Calculated properties

| formula | theory | result |
|---|---|---|
| CF$_4$ adsorbed on the Cu(111) surface | rev-vdW-DF2 | change in zero-point energy upon adsorption 0.02 eV; q$_{ads}$ (Bader) -0.04 e; ΔΦ$_{ads}$ at an area of 0.9 nm² per adsorbate -0.08 eV; highest unscaled harmonic adsorbate frequency ω$_{max}$ 1190 cm^-1 |
| HN(CH3)2 adsorbed on Al/Ir-terminated IrAl(110) | rev-vdW-DF2 | change in zero-point energy upon adsorption 0.07 eV; q$_{ads}$ (Bader) -0.07 e; ΔΦ$_{ads}$ at an area of 1.02 nm² per adsorbate -1.10 eV; highest unscaled harmonic adsorbate frequency ω$_{max}$ 3276 cm^-1 |
| H2O adsorbed on Si-terminated tetragonal MoSi2(112) | rev-vdW-DF2 | change in zero-point energy upon adsorption 0.08 eV; q$_{ads}$ (Bader) -0.01 e; ΔΦ$_{ads}$ at an area of 1.24 nm² per adsorbate -0.59 eV; highest unscaled harmonic adsorbate frequency ω$_{max}$ 3624 cm^-1 |
| surface-bound HF on silicon-terminated Mo$_3$Si(110) | rev-vdW-DF2 | change in zero-point energy upon adsorption 0.03 eV; q$_{ads}$ (Bader) -0.08 e; ΔΦ$_{ads}$ at an area of 1.35 nm² per adsorbate 0.18 eV; highest unscaled harmonic adsorbate frequency ω$_{max}$ 3483 cm^-1 |